Computed values

According to PBEsol on rescaled r2SCAN geometries, B trapped at a vacancy of Ta in Ta4N5 (space group I4/m) (B next to 3 N, including the vacancy's formation, B taken from B2H6 with release of H2, removed Ta referred to the pure element) (remark: not checked against measurements) has a solution energy without ZPE correction of 3.37 eV and a dissolution energy with r2SCAN zero-point correction of 3.08 eV.

At the r²SCAN level, hafnium incorporated on the titanium sublattice in titanium disilicide (TiSi2) (space group Cmcm, no. 63) (element-rich limits at μ_i = μ_i(pure element) or where a vacancy formation energy reaches zero, other compounds neglected) (remark: not checked against measurements) shows a heat of solution of bulk hafnium at the Ti-rich limit of -0.06 eV and a heat of solution of bulk hafnium at the Si-rich limit of -1.47 eV.

According to DD-PBE0 on r2SCAN geometries, an extra Co atom in amorphous La2O3 (charge +3, Fermi level at mid-gap, mean over cells' lowest sites) (remark: not checked against measurements; a learned potential made the glass; charge or spin leaves the guest in some cells; the glass settled further in some cells) has an insertion energy relative to an isolated Co atom of -2.65 eV.

According to r2SCAN+rVV10 on r2SCAN geometries, an Ti atom inserted into amorphous HfO2 (net charge +4, Fermi energy at midgap, cell average over ground-state sites) (remark: not checked against measurements; a learned potential made the glass) has an insertion energy relative to bulk Ti of -3.49 eV and an insertion energy relative to an isolated Ti atom of -8.36 eV.

At the PBE0-D3(BJ) on r2SCAN+rVV10 geometries level, one H2 molecule in silicon-rich amorphous SiN:H network in which H makes up 13% of the atoms (Si52N56H16 cell) (most favorable site in one cell, center to nearest glass atom 2.73 Å before insertion, shortest contact after insertion 2.65 Å for H–H) (remark: not checked against measurements; the glass is a bond-switching model) shows an insertion energy (from the gas phase, negative when bound) of -0.19 eV.

At the PBEsol on r2SCAN geometries level, indium incorporated on the niobium sublattice in niobium mononitride (NbN) (space group P-6m2, no. 187) (element-rich limits at μ_i = μ_i(pure element) or where a vacancy formation energy reaches zero, other compounds neglected) (remark: not checked against measurements) shows a heat of solution of bulk indium at the Nb-rich limit of 5.07 eV and a heat of solution of bulk indium at the N-rich limit of 2.41 eV.

At the optB86b-vdW on r2SCAN geometries level, the cadmium interstitial in molybdenum disilicide (MoSi2) (space group I4/mmm, no. 139) (remark: not checked against measurements; may not be converged with the cell's size; a lower, disordered structure isn't counted; it pushes an atom of Si off its site) shows a heat of solution of Cd from bulk cadmium of 6.94 eV.

According to r2SCAN+rVV10 on rescaled r2SCAN geometries, one C atom captured by the Ta monovacancy in tantalum diboride (TaB2) (space group P6/mmm, no. 191) (C (3 B neighbours), off-lattice host B, energy incl. vacancy formation, C delivered from CH4 with H2 released, μ_Ta = pure Ta) (remark: not checked against measurements; the real crystal is probably full of vacancies, unlike this ideal one) has a solution energy without ZPE correction of 6.08 eV and a dissolution energy with r2SCAN zero-point correction of 5.55 eV.

According to RPBE on r2SCAN geometries, antimony incorporated on the tantalum sublattice in Ta4N3 (space group I4/mmm, no. 139) (ordered-vacancy NaCl-type structure, most stable of the symmetry-inequivalent sites) (remark: not checked against measurements) has a solution energy of Sb relative to bulk Sb and bulk Ta of 4.24 eV.

According to rev-vdW-DF2 on r2SCAN+rVV10 geometries, one N2 molecule in a-GeSe (most favorable site in one cell, center to nearest glass atom 3.33 Å before insertion, shortest contact after insertion 3.27 Å for N–Ge) (remark: not checked against measurements; a learned potential made the glass) has an insertion energy (from the gas phase, negative when bound) of -0.23 eV.

According to r²SCAN, platinum incorporated on the boron sublattice in hafnium diboride (HfB2) (space group P6/mmm, no. 191) (remark: not checked against measurements; may not be converged with the cell's size) has a solution energy of Pt relative to bulk Pt and bulk B of 3.90 eV.

At the PBEsol on r2SCAN geometries level, an Ga atom inserted into amorphous Zr41Si11N48 (optimized from starting points in the largest free-volume pockets, avg. over sites) (remark: not checked against measurements; a learned potential made the glass; the glass settled further at some sites) shows an insertion energy relative to bulk Ga of 0.42 eV.

According to r²SCAN, calcium incorporated on the silicon sublattice in palladium silicide (Pd2Si) (space group P-62m, no. 189) (lowest of the nonequivalent sites, elemental-reference or zero-vacancy-energy bounds for the rich limits, equilibrium with other compounds disregarded) (remark: not checked against measurements) has a heat of solution of bulk calcium at the Pd-rich limit of -1.30 eV and a heat of solution of bulk calcium at the Si-rich limit of 0.77 eV.

At the r²SCAN level, calcium incorporated on the titanium sublattice in titanium diboride (TiB2) (space group P6/mmm, no. 191) (element-rich limits at μ_i = μ_i(pure element) or where a vacancy formation energy reaches zero, other compounds neglected) (remark: not checked against measurements; may not be converged with the cell's size) shows a heat of solution of bulk calcium at the Ti-rich limit of 4.08 eV and a heat of solution of bulk calcium at the B-rich limit of 0.72 eV.

At the PBEsol on r2SCAN geometries level, the antimony interstitial in pentatitanium trisilicide (Ti5Si3) (space group P63/mcm, no. 193) (remark: not checked against measurements; it pushes an atom of Si off its site) shows a heat of solution of Sb from bulk antimony of 0.34 eV.

According to HSE06 on r2SCAN geometries, W_i in a-SiCN:H ([H] = 21 at.%) (net charge +1, Fermi energy at midgap, cell average over ground-state sites) (remark: not checked against measurements; the glass is a bond-switching model; the guest binds to a flaw of the glass in some cells; the glass settled further in some cells) has an insertion energy relative to an isolated W atom of -5.72 eV.

At the r2SCAN+rVV10 on rescaled r2SCAN geometries level, the iodine interstitial in nickel monoaluminide (NiAl) (space group Pm-3m, no. 221) (lowest-energy site, I referenced to HI with H2 as by-product) (remark: not checked against measurements; the lowest interstitial has a host atom off its site, which may take a high barrier to reach; the small cell strains the interstitial, raising its energy) shows a solution energy without ZPE correction of 9.89 eV and a dissolution energy with r2SCAN zero-point correction of 9.90 eV.

At the PBEsol on r2SCAN geometries level, an extra Sb atom in amorphous La2O3 (charge 0, mean over cells' lowest sites) (remark: not checked against measurements; a learned potential made the glass; the glass settled further in some cells; this method may prefer other sites) shows an insertion energy relative to bulk Sb of 0.66 eV and an insertion energy relative to an isolated Sb atom of -2.44 eV.

At the RPBE on r2SCAN geometries level, iridium incorporated on the nitrogen sublattice in zirconium mononitride (ZrN) (space group Fm-3m, no. 225) (remark: not checked against measurements) shows a heat of solution of iridium (references: bulk Ir, N2) of 5.49 eV.

At the r²SCAN level, an Rh atom inserted into amorphous GeSe2 (net charge +1, Fermi energy at midgap, cell average over ground-state sites) (remark: not checked against measurements; a learned potential made the glass; the guest binds to a flaw of the glass in some cells) shows an insertion energy relative to bulk Rh of -0.72 eV and an insertion energy relative to an isolated Rh atom of -6.12 eV.

At the r²SCAN level, lanthanum incorporated on the aluminum sublattice in copper dialuminide (CuAl2) (space group I4/mcm, no. 140) (remark: not checked against measurements) shows a solution energy of La relative to bulk La and bulk Al of 0.15 eV.

According to optB86b-vdW on r2SCAN geometries, cadmium incorporated on the zirconium sublattice in zirconium monocarbide (ZrC) (space group Fm-3m, no. 225) (remark: not checked against measurements) has a solution energy of Cd relative to bulk Cd and bulk Zr of 6.93 eV.

According to RPBE on r2SCAN geometries, the silver interstitial in iridium monosilicide (IrSi) (space group Pnma, no. 62) (remark: not checked against measurements; it pushes an atom of Ir off its site) has a heat of solution of Ag from bulk silver of 2.72 eV.

According to RPBE on r2SCAN geometries, indium incorporated on the carbon sublattice in tantalum hemicarbide (Ta2C) (space group P-3m1, no. 164) (element-rich limits at μ_i = μ_i(pure element) or where a vacancy formation energy reaches zero, other compounds neglected) (remark: not checked against measurements) has a heat of solution of bulk indium at the Ta-rich limit of 7.70 eV and a heat of solution of bulk indium at the C-rich limit of 9.69 eV.

At the RPBE on r2SCAN geometries level, an B atom inserted into amorphous Ta50N32O18 (optimized from starting points in the largest free-volume pockets, avg. over sites) (remark: not checked against measurements; a learned potential made the glass; the glass settled further at some sites) shows an insertion energy relative to bulk B of 0.35 eV.

At the optB86b-vdW on r2SCAN geometries level, bismuth incorporated on the oxygen sublattice in iridium dioxide (IrO2) (space group P42/mnm, no. 136) (remark: not checked against measurements) shows a heat of solution of bismuth (references: bulk Bi, O2) of 8.66 eV.

At the RPBE on r2SCAN geometries level, gold incorporated on the silicon sublattice in rhodium silicide (RhSi) (space group Pnma, no. 62) (element-rich limits at μ_i = μ_i(pure element) or where a vacancy formation energy reaches zero, other compounds neglected) (remark: not checked against measurements) shows a heat of solution of bulk gold at the Rh-rich limit of 1.55 eV and a heat of solution of bulk gold at the Si-rich limit of 3.13 eV.

According to PBEsol on r2SCAN geometries, an Mo atom inserted into amorphous Ta50Si20N30 (optimized from starting points in the largest free-volume pockets, avg. over sites) (remark: not checked against measurements; a learned potential made the glass; the glass settled further at some sites; an estimate, as the glass settled further at some sites) has an insertion energy relative to bulk Mo of 0.21 eV.

According to r2SCAN+rVV10 on rescaled r2SCAN geometries, vacancy-trapped chlorine in gold (Au) (space group Fm-3m, no. 225) (Cl coordination: 12 Au, incl. E_f(vacancy), Cl source: HCl, H2 released) (remark: not checked against measurements) has a solution energy without ZPE correction of 1.82 eV and a dissolution energy with r2SCAN zero-point correction of 1.80 eV.

At the optB86b-vdW on r2SCAN geometries level, calcium incorporated on the hafnium sublattice in hafnium monocarbide (HfC) (space group Fm-3m, no. 225) (remark: not checked against measurements) shows a solution energy of Ca relative to bulk Ca and bulk Hf of 4.29 eV.

According to PBEsol on r2SCAN geometries, indium incorporated on the hafnium sublattice in hafnium mononitride (HfN) (space group Fm-3m, no. 225) (element-rich limits at μ_i = μ_i(pure element) or where a vacancy formation energy reaches zero, other compounds neglected) (remark: not checked against measurements) has a heat of solution of bulk indium at the Hf-rich limit of 5.00 eV and a heat of solution of bulk indium at the N-rich limit of 3.10 eV.

At the r2SCAN+rVV10 level, one triplet O2 molecule in amorphous SiO_x network with stoichiometry x = 1.75 (represented by Si40O70) (most favorable site in one cell, center to nearest glass atom 3.11 Å before insertion, shortest contact after insertion 3.08 Å for O–O) (remark: not checked against measurements; the glass is a bond-switching model; the search can miss sites where the gas takes an electron or reacts) shows an insertion energy (from the gas phase, negative when bound) of -0.30 eV and a zero-point energy correction to the solution energy of 0.02 eV.